{"compound": "4H-silicon carbide", "space_group": "P63mc", "system": "B_C-N_C, 4H polytype, charge +1, spin 1/2, on the hexagonal site of C and the quasi-cubic site of C, about C1 symmetry, nucleus: C with 4 Si at 1.89 to 1.91 Å, 3.07 Å from the atom with the most spin", "method": "HSE06", "principal ¹³C hyperfine coupling constant of smallest magnitude [MHz]": 4.74, "intermediate-magnitude principal value of the ¹³C hyperfine tensor [MHz]": 4.84, "¹³C hyperfine tensor eigenvalue with the largest absolute value [MHz]": 38.1, "core contribution to A_iso(¹³C) [MHz]": -12.5}
{"compound": "cubic diamond (carbon)", "system": "O_C-v_C, charge -1, spin 3/2, about Cs symmetry, nucleus: C with 4 C at 1.53 to 1.55 Å, 6.6 Å from the atom with the most spin", "method": "HSE06", "remark": "the ground state is unsure", "principal ¹³C hyperfine coupling constant of smallest magnitude [MHz]": 8.74, "intermediate-magnitude principal value of the ¹³C hyperfine tensor [MHz]": 8.82, "¹³C hyperfine tensor eigenvalue with the largest absolute value [MHz]": 12.6, "core contribution to A_iso(¹³C) [MHz]": -1.14}